DFT results

one Ru atom on defect-free freestanding single-layer 1T-TiS2 by r2SCAN+rVV10 (remark: this method missed its lab check) -> binding energy (at its deepest site, against the free atom, positive if bound) 5.09 eV, energy relative to the free atom (at the transition state for passing through) -3.33 eV, energy relative to bulk Ru (at its deepest site) 1.59 eV, energy relative to bulk Ru (at the transition state for passing through) 3.34 eV
Rh(CH2CHCH2)(CO)2* → Rh(CH2CHCH)(CO)2* + H* on Rh(111) by harmonic transition-state theory on RPBE//rev-vdW-DF2 -> log10 of the forward rate constant in s⁻¹ (200 °C) 1.2, log10 of the forward rate constant in s⁻¹ (300 °C) 3.1, log10 of the forward rate constant in s⁻¹ (400 °C) 4.5, log10 of the backward rate constant in s⁻¹ (300 °C, per site at unit coverages) 4.8, log10 of the reaction probability per collision from the gas (300 °C) -1.5
aqueous reaction SiF3-NHSi(OH)3 + HF2⁻ (Si–N scission, SiN_x cluster model), 1 M etchant, 3 more waters treated explicitly, associative channel by ωB97M-V/SMD//B3LYP-D4 (remark: this method missed its lab check; the vibrations don't confirm a saddle) -> Gibbs energy of the first transition state relative to the separated reactants (Si-F forms and H transfer, 25 °C) 19.2 kJ/mol
Ru50Ti50 (amorphous), nspin = 1 by r2SCAN (remark: a learned potential made the glass) -> mean Bader charge of Ru -1.29 e, mean Bader charge of Ti 1.29 e
H/Si(100)-(2×1) with one H at each end of every dimer, reaction Si-H* + AlMe2(OiPr) → Si-Me* + AlHMe(OiPr) (ligand's swap with surface hydrogen), periodic cell with a 1.18 nm² cross section by r2SCAN+rVV10 -> change in the cell's outward dipole (at the transition state, from the surface before the step) -0.05 e Å, Hirshfeld charge of the reacting Si atom (at the transition state) 0.13 e, Hirshfeld charge of the reacting H atom (at the transition state) -0.09 e, Hirshfeld charge of the reacting Al atom (at the transition state) 0.46 e, Hirshfeld charge of the reacting C atom (at the transition state) -0.21 e, change in the cell's outward dipole (after the step, with any gaseous product gone, from the surface before the step) 0.11 e Å
wurtzite beryllium oxide, Be-site B, q = +1, defect density 1×10²⁰ cm⁻³, without phonon-carrier scattering by PBEsol (partly with r2SCAN force constants) + T-matrix and Boltzmann transport (remark: the same calculation in r2SCAN missed its lab check on dopants that give free carriers; the defect's scattering is probably a little low) -> lattice thermal conductivity at 300 K (perpendicular to c) 274 W/(m K), lattice thermal conductivity at 300 K (along c) 272 W/(m K)
titanium disilicide (#70), Ti-site Mn, a < b < c by PBEsol (remark: it's magnetic in only some functionals) -> local magnetic moment of the Mn defect atom along the cell's 0.00 μB
polar orthorhombic (Pca21) Hf0.5Zr0.5O2 with Ba on 3.12% of the cation sites and compensating vacancies on 1.56% of the O sites, (001) film at +3% biaxial strain, one quasi-random Zr16Hf15BaO63 cell by r2SCAN+rVV10 -> density 7.754 g/cm³, effective polar phonon frequency 262 cm-1
bimolecular oxidative-addition reaction between RhH(CO)3(g) and H2(g) producing RhH3(CO)3(g) by PBE0-D3(BJ)//ωB97X-D3(BJ) (remark: the same calculation in ωB97M-V missed its lab check on activation energies; a lower saddle may exist) -> transition-state enthalpy at 298 K (relative to the separated reactants, singlet path, step 1 of 2) -3.2 kJ/mol
CCCCC* → CCC* + C2* reaction on silicon-terminated IrSi(011) (axes b < a < c) by harmonic transition-state theory on optB88-vdW//rev-vdW-DF2 (remark: the same calculation in rev-vdW-DF2 missed its lab check on barriers) -> log10 of the forward rate constant in s⁻¹ (200 °C) -2.7, log10 of the forward rate constant in s⁻¹ (300 °C) -0.1, log10 of the forward rate constant in s⁻¹ (400 °C) 1.7, log10 of the backward rate constant in s⁻¹ (300 °C, per site at unit coverages) 4.1
(111) face of TiN with a full O adlayer, one-third H-capped, occupying the positions of the missing next N layer, Cl atom (in Cl3Hf; bonded to Hf; one of 3 alike) of the adsorbed product of the step O-H* + HfCl4 → O-HfCl3* + HCl, adsorbed at an areal density of 1.08/nm² by r2SCAN+rVV10 (remark: an idealized termination; the product may have lower forms) -> bond length Cl-Hf 2.34 Å, height above the adsorbate-free surface's top heavy atom 2.7 Å
wurtzite AlN with a B cation site fraction of 8.33% and every dopant column along c fully occupied, fully relaxed Al44B4N48 supercell by HSE06 -> static permittivity perpendicular to c (at fixed strain) 8.03, static permittivity along c (at fixed strain) 9.38
gas-phase reaction [AlH2(NH2)]2 → 2 AlH2(NH2) by a collision-limit estimate on ωB97M-V//PBE0-D3(BJ) (remark: not checked against measurements) -> log10 of an upper bound on the high-pressure rate constant in s⁻¹ (200 °C) -6.3, log10 of an upper bound on the high-pressure rate constant in s⁻¹ (300 °C) -1.9, log10 of an upper bound on the high-pressure rate constant in s⁻¹ (400 °C) 1.2
pristine RuAl(110), C atom (bonded to H, 2 C and Ru; one of 8 alike) of intact adsorbed RuCp2, adsorbed at an areal density of 1.00/nm² by RPBE ΔSCF on r2SCAN+rVV10 geometries (remark: not checked against measurements; at best metastable, as a reacted form is lower; the hole is probably overscreened in this small cell; a charge-transfer final state, so the main line may lie higher) -> core-level C 1s binding-energy shift (relative to C bonded to H, 2 C and Ru in gaseous RuCp2, after adding the adsorbate-free surface's work function) -0.15 eV
the gas-phase ion-pair formation e⁻ + HfCp2Me → HfCp2⁺ + CH3⁻ + e⁻ by PBE0-D3(BJ)//ωB97X-D3(BJ) (remark: not checked against measurements) -> thermochemical threshold energy at 0 K 8.48 eV
Zr9Pt11 (I4/m), r2SCAN structure by PBEsol -> ballistic conductance per area (across the (001) plane) 0.376 ×10¹⁵ S/m², ballistic conductance per area (across the (100) plane) 0.320 ×10¹⁵ S/m², ballistic conductance per area (across the (110) plane) 0.317 ×10¹⁵ S/m², ballistic conductance per area (across the (101) plane) 0.361 ×10¹⁵ S/m², ballistic conductance per area (across the (111) plane) 0.352 ×10¹⁵ S/m²
Sn + I system (two neutral atoms in free space), spin treatment: unrestricted, state: lowest found by scalar-relativistic r2SCAN -> expectation value of S² (0.8 Å apart) 3.80, expectation value of S² (0.9 Å apart) 0.76, expectation value of S² (1 Å apart) 0.77, expectation value of S² (1.1 Å apart) 0.76, expectation value of S² (1.2 Å apart) 0.76, expectation value of S² (1.3 Å apart) 0.76
amorphous InGaZnO4 (a-InGaZnO4), In atom (bonded to 5 O; to 6 O without the defect; 2.34 Å from the defect) at an O vacancy holding one H (charge +1; as H on metal; the missing O was bonded to 3 In and 1 Ga; nearest metals In at 2.1 Å, In at 2.2 Å, Ga at 2.3 Å, In at 2.3 Å and Ga at 3.3 Å) by HSE06 on r2SCAN geometries (remark: such values missed their lab check, which had only other elements; a learned potential made the glass) -> quadrupole coupling C_Q of ¹¹⁵In -156 MHz
zirconia (#29), Pd interstitial by r2SCAN -> Bader charge of the Pd atom (defect charge +4) 1.36 e, Bader charge of the Pd atom (defect charge +2) 0.77 e, Bader charge of the Pd atom (defect charge +1) 0.47 e, Bader charge of the Pd atom (defect charge 0) 0.13 e
rutile TiO2, (111) film at +1% biaxial strain, space group C2 by PBEsol (remark: not checked against measurements) -> computed band gap 1.90 eV
first-order saddle point for formation of InCl2 and HCl from InCl3 and atomic H via gas-phase abstraction, along the doublet reaction coordinate by ωB97X-D3(BJ) -> magnitude of the imaginary frequency 699 cm-1, In-H distance (additional bond between the two reactants) 1.88 Å, In-H Mayer bond order (additional bond between the two reactants) 0.51, total Hirshfeld charge on the first reactant's atoms -0.02 e, net spin population on the first reactant's atoms 0.81
wurtzite AlN alloyed with Ca and Zr at 16.7% and 16.7% of the cation sites, respectively, 0 GPa, one Al32Ca8Zr8N48 quasirandom supercell, lowest of the unconstrained ferroelectric switching paths found, 48 formula units by r2SCAN+rVV10 (remark: not checked against measurements) -> switching barrier 32.7 meV per formula unit
gas-phase negative ion formation via e⁻ + ReOCl → ReCl + O⁻ by ωB97M-V//ωB97X-D3(BJ) (remark: not checked against measurements; a ground state's spin is unsure) -> thermochemical threshold energy at 0 K 4.93 eV
amorphous AlN, reaction Al-N + H2O → Al-OH + H-N of one molecule with one Al-N bond, at one 1.83 Å bond picked as typical, with the attacked Al bonded to 4 N, and the leaving N to 4 Al at angles of 104°, 108° and 114° to the bond by PBE0-D3(BJ) on r2SCAN+rVV10 geometries (remark: a learned potential made the glass; the molecule falls apart with no barrier; the attacked bond doesn't fully break) -> computed gap of the cell at Γ (in the product) 3.93 eV
the reaction Mo(CH3C(CH2)(CH3)N)* → Mo* + CH3C(CH2)(CH3)N* on Mo(321) by optB88-vdW//rev-vdW-DF2 (remark: the same calculation in rev-vdW-DF2 missed its lab check; an earlier saddle may be higher) -> activation barrier from the adsorbed reactant 0.69 eV
SiO2 on InGaZnO4 (both amorphous, model 2), In atom (bonded to 4 O at 2.12 to 2.36 Å and 1 Si at 2.65 Å; 1.9 Å from the defect's centre; 1.1 Å into the amorphous InGaZnO4 from the interface) at an O vacancy (charge 0; 0.4 Å into the amorphous SiO2 from the interface) in a stack by PBEsol ΔSCF on HSE06 geometries (remark: atoms' shifts narrowly missed their lab check; one small model of the interface; includes a wider rearrangement of the stack) -> core-level In 3d binding-energy shift (relative to the same atom without the defect) -0.21 eV, initial-state part of the In 3d shift (relative to the same atom without the defect) 0.05 eV, final-state (screening) part of the In 3d shift (relative to the same atom without the defect) -0.26 eV
fifth intermediate in the aqueous cleavage of the Si-N bond of Si(NH2)2-NH in the ring Si(NH2)2NH(SiH2NH)2 (a cluster model of silicon nitride) by acid hydrolysis with H3O⁺, 3 further explicit waters, etchant at 1 mol/L, associative path; at this point: adduct by ωB97M-V/SMD//B3LYP-D4 -> Si-N Wiberg bond order (bond to the leaving group) 0.52, intrinsic atomic orbital charge on the central Si 1.72 e, intrinsic atomic orbital charge on the leaving N -0.96 e, Si-O Wiberg bond order (new bond) 1.01
polar Pca2₁ phase of Hf0.5Zr0.5O2 with 3.12 cat.% Mg and compensating vacancies on 1.56% of O sites, one Zr16Hf15MgO63 quasi-random supercell as a single-domain (111) film, equibiaxial strain of -2%, Voigt axes set with 1 on the long axis and 3 on the polarization vector counted from the fluorite structure by PBEsol (remark: not checked against measurements) -> elastic constant C11 403 GPa, elastic constant C22 391 GPa, elastic constant C33 379 GPa, elastic constant C23 136 GPa, elastic constant C13 135 GPa, elastic constant C12 169 GPa
amorphous Ta2O5 surface with an OH density of 4.7 nm⁻², reaction O-[C4H12NSi]* + MoCl5 → O-MoCl4* + [C4H12NSi]Cl at a full inhibitor layer of bis(dimethylamino)dimethylsilane (bound by SiMe2(NMe2)2 + H* → SiC4H12N* + C2H7N; 3.1 per nm²), less one molecule per cell,, 1.27 nm² surface unit cell, gas-phase pressure of 10 Pa by transition-state theory on optB88-vdW//r2SCAN+rVV10 (remark: not checked against measurements; an unconfirmed saddle; one patch of a glass that a learned potential made; other bonds change too; the adsorbed precursor is ionized, so this holds only at about one per cell; the slab has a lower form; with estimated vibrations) -> log10 of the rate constant of the reaction from the adsorbed state in s⁻¹ (400 °C) -0.3
B2H6 on NH2/NH-covered amorphous Si3N4 (4.3 and 4.3 per nm², respectively), molecular adsorption, coverage 0.86 nm⁻² by ωB97M-V//r2SCAN+rVV10 (remark: not checked against measurements; one small patch, and a learned potential made the glass; the surface is metastable, as it has a lower form; at best metastable, as a reacted form is lower in r2SCAN+rVV10) -> adsorption energy (negative if bound) -0.43 eV
baddeleyite-type hafnium oxide, Hf-site Ti adjacent to O-site C, lowest-energy configuration for each charge state by HSE06 (remark: its two charges lie on unlike sites or axes; not checked against measurements) -> transition level above the valence band top at a hydrostatic volume change of -1.5% (+4/+2) 2.254 eV, transition level above the valence band top at a hydrostatic volume change of +1.5% (+4/+2) 2.395 eV, transition level above the valence band top at -2% biaxial strain in the (001) plane (+4/+2) 2.398 eV, transition level above the valence band top at +2% biaxial strain in the (001) plane (+4/+2) 2.379 eV, transition level above the valence band top at -1% strain under uniaxial stress along [100] (+4/+2) 2.330 eV, transition level above the valence band top at +1% strain under uniaxial stress along [100] (+4/+2) 2.313 eV
β-gallium oxide (#12), H interstitial adjacent to Ga-site Fe, charge +1, spin 5/2, on the Ga site with 6 O at a mean 2.00 Å, about Cs symmetry, nucleus: H with 1 O at 1.05 Å, part of the defect, 2.49 Å from the atom with the most spin by HSE06 -> principal ¹H hyperfine value (smallest in size) -4.22 MHz, principal ¹H hyperfine value (middle in size) -5.25 MHz, principal ¹H hyperfine value (largest in size) 8.90 MHz